At the r²SCAN+rVV10 level, a free-standing (110) slab of monoclinic (P21/c) Hf$_{0.5}$Zr$_{0.5}$O$_{2}$ with 8 cation layers (alternating Hf and Zr planes, 1 O per surface per 38 Å² cell replaced by 2 F each) (remark: not checked against measurements) shows a ⟨d$_{bond}$⟩ in cation layer 1 from the higher-E$_{vac}$ face of 2.077 Å, a ⟨d$_{bond}$⟩ in cation layer 2 from the higher-E$_{vac}$ face of 2.133 Å, a ⟨d$_{bond}$⟩ in cation layer 3 from the higher-E$_{vac}$ face of 2.127 Å, a ⟨d$_{bond}$⟩ in cation layer 4 from the higher-E$_{vac}$ face of 2.133 Å, a ⟨d$_{bond}$⟩ in cation layer 5 from the higher-E$_{vac}$ face of 2.134 Å and a ⟨d$_{bond}$⟩ in cation layer 6 from the higher-E$_{vac}$ face of 2.127 Å.
At the r²SCAN+rVV10 level, wurtzite Al0.67Sc0.33N with Y on 16.7% of the cation sites ((0001) film at -2% biaxial strain, one quasi-random Al24Sc16Y8N48 cell) shows a cell volume divided by the number of cation sites of 24.84 Å3, an axial ratio of 1.545, a mean wurtzite internal parameter u of 0.3948 and an average in-plane stress (positive = tensile, negative = compressive) of -4.4 GPa.